DFT results

r2SCAN meta-GGA predicts that a P_Se center (site 1 of 4) in Pb3Sn2SSe4 (R3m) (with 8.33% phosphorus) has a lattice parameter a of 4.281 angstrom, a c of 52.43 angstrom, an average of the 6 shortest interatomic distances from the doping site of 2.913 angstrom and a per-atom volume change ΔV/V_0 of -1.715 %.

DFT (PBE) predicts that In substituting for Ta (site 1 of 2) in TaSiC2 (P3m1) (under +1.5% of biaxial strain in the (0001) plane (on the ordered crystal's own axes), 1 in 8) has a lattice parameter a of 3.270 angstrom, a c of 10.98 angstrom, an average of the 4 shortest interatomic distances from the doping site of 2.211 angstrom and a per-atom volume change ΔV/V_0 of 0.624 %.

DFT (PBE) gives CaF2 (P42/mnm) a lattice parameter a of 5.235 angstrom, a c of 3.584 angstrom, a density of 2.639 g/cm³, a mean distance to the closest neighbouring atom of 2.274 angstrom and an average bond length from Ca to its 6 closest atoms of 2.286 angstrom. Experimentally, CaF2 (fluorite, Fm-3m) has a density of 3.186 g/cm³ (from X-ray cell).

r2SCAN meta-GGA gives a Cl_O center (site 1 of 3) in barium strontium tantalum oxide (BaSrTa2O6) (P4/mmm) (substitution level 1/24) a lattice parameter a of 4.059 angstrom, a c of 8.355 angstrom, an average of the 2 shortest interatomic distances from the doping site of 2.337 angstrom and a per-atom volume change ΔV/V_0 of 2.767 %.

r2SCAN meta-GGA gives In2AlAsSb2 (F222) a lattice parameter a of 3.159 angstrom, a length of lattice vector b of 7.838 angstrom, a c of 23.89 angstrom, a density of 6.457 g/cm³, a mean distance to the closest neighbouring atom of 2.801 angstrom and an average bond length from In to its 6 closest atoms of 3.029 angstrom.

DFT-LDA predicts that a Se_C center in Hf4C3N (Pm-3m) (substitution level 1/12) has a lattice parameter a of 4.604 angstrom, an average of the 6 shortest interatomic distances from the doping site of 2.472 angstrom and a per-atom volume change ΔV/V_0 of 3.568 %.

r2SCAN meta-GGA gives rock-salt indium nitride a lattice parameter a of 4.662 angstrom, a density of 8.443 g/cm³, a mean distance to the closest neighbouring atom of 2.331 angstrom and a shortest interatomic distance of 2.331 angstrom. When InN (P63mc) is measured, the density is 6.88 g/cm³.

r2SCAN meta-GGA gives a Zn_Co center in Co-Al compound CoAl3 (P4/mmm) (substitution level 1/8) a lattice parameter a of 2.737 angstrom, a c of 7.445 angstrom, an average of the 12 shortest interatomic distances from the doping site of 2.611 angstrom and a per-atom volume change ΔV/V_0 of 1.130 %.

rVV10 gives ordered SnS0.5Se0.5 (Pmn21) a lattice parameter a of 4.156 angstrom, a length of lattice vector b of 11.70 angstrom and a c of 4.520 angstrom.

DFT (PBEsol) predicts that WMoC (P3m1) has a lattice parameter a of 3.031 angstrom, a c of 4.634 angstrom, a density of 13.14 g/cm³, a mean distance to the closest neighbouring atom of 2.105 angstrom and a shortest interatomic distance of 2.105 angstrom.

DFT (PBEsol) predicts that aluminum gallium nitride (AlGa2N3) (Cmc21) has a lattice parameter a of 9.471 angstrom, a length of lattice vector b of 5.465 angstrom and a c of 5.127 angstrom.

DFT-LDA predicts that ordered MgS0.25Se0.75 (R3m) has a lattice parameter a of 4.106 angstrom, a c of 40.29 angstrom, a density of 3.102 g/cm³, a mean distance to the closest neighbouring atom of 2.497 angstrom and a shortest interatomic distance of 2.425 angstrom.